DFT results

α-cristobalite SiO2(101) surface with a single-silanol density of 4.9 nm⁻², reaction O-Mg(C5H5)* + O3 → O-Mg(C5H5O3)* (oxidant's insertion; following O-H* + MgCp2 → O-Mg(C5H5)* + CpH; the grafted Mg is bonded to one O and one OH of the surface), 1.63 nm² surface cell; r²SCAN+rVV10; zero-point energy correction to the adsorption energy before reaction 0.03 eV
β-Si3N4(0001) with NH2 at 6.0 × 10¹⁴ cm⁻² and NH at 6.0 × 10¹⁴ cm⁻², reaction N-H* + Si3H8 → N-SiH2(SiH3)* + SiH4 (first ligand exchange), 1.50 nm² supercell; r²SCAN+rVV10; zero-point energy correction to the adsorption energy before reaction 0.03 eV; ZPE(separated products) − ZPE(separated reactants) -0.08 eV
Br-terminated Ge(100)-(2×1) (one Br per dimer atom), etch step (*Ge)GeBr3 + HBr(g) → *GeH + GeBr4(g) (HBr breaking the last Ge-Ge back bond; once the site has reacted with 2 HBr), 1.28 nm² surface cell; r²SCAN+rVV10 (remark: includes the strain of a crowded layer); ZPE correction to the reactant adsorption energy 0.02 eV
clean AlN(0001) (2×2) Al-adatom surface, reaction Zn(C2H5)2(g) → ZnC2H5* + C2H5* (dissociative adsorption; ZnC2H5 goes to the Al adatom and C2H5 to the Al rest atom) at an adatom and the nearest rest atom (bare Al and bare Al), 1.00 nm² supercell; r²SCAN+rVV10; zero-point energy correction to the adsorption energy before reaction -0.05 eV; ZPVE correction to the reaction energy from separated reactants to the product -0.02 eV